formula	space group	theory	result
tetragonal GdGa6	No. 125	r2SCAN meta-GGA	states at the Fermi level per eV per atom of its element (Gd 5d) 0.25; states at the Fermi level per eV per atom of its element (Gd 4f) 0.039; states at the Fermi level per eV per atom of its element (Ga 4s) 0.028; states at the Fermi level per eV per atom of its element (Ga 4p) 0.079
SrLa2Ag2Al7	R-3m	r2SCAN meta-GGA	states at the Fermi level per eV per atom of its element (Sr 4d) 0.41; states at the Fermi level per eV per atom of its element (La 5d) 0.83; states at the Fermi level per eV per atom of its element (La 4f) 0.079; states at the Fermi level per eV per atom of its element (Ag 4d) 0.046; states at the Fermi level per eV per atom of its element (Al 3p) 0.33